vapor-phase ligand metathesis of Rh(C2H5)Cl2 with Zn(C2H5)2 giving Rh(C2H5)2Cl and Zn(C2H5)Cl; ωB97X-D3(BJ); Rh-C distance (new bond in the first product): 1.99 Å; Rh-C Mayer bond order (new bond in the first product): 1.03; Hirshfeld charge on the Rh in the first product: 0.34 e; Zn-Cl distance (new bond in the second product): 2.11 Å; Zn-Cl Mayer bond order (new bond in the second product): 1.02; Hirshfeld charge on the Zn in the second product: 0.50 e
transition state of the gas-phase protolysis Rh(cod)Cp + PH3 → Rh(PH2)(cod) + CpH, singlet path; cod: 1,5-cyclooctadiene; ωB97X-D3(BJ); Rh-C distance (breaking bond): 2.29 Å; Rh-C Mayer bond order (breaking bond): 0.67; H-P distance (breaking bond): 1.71 Å; H-P Mayer bond order (breaking bond): 0.46; Rh-P distance (forming bond): 2.28 Å; Rh-P Mayer bond order (forming bond): 0.83
product complex for the gas-phase protonolysis reaction Rh(CH2CHCH2)3 + HBr → Rh(CH2CHCH2)2Br + CH3CHCH2, total electron spin 0; ωB97X-D3(BJ); Rh-C distance (bond that the reaction breaks): 2.27 Å; Rh-C Mayer bond order (bond that the reaction breaks): 0.89; H-Br distance (bond that the reaction breaks): 2.77 Å; H-Br Mayer bond order (bond that the reaction breaks): 0.00; Rh-Br distance (bond that the reaction forms): 2.53 Å; Rh-Br Mayer bond order (bond that the reaction forms): 0.74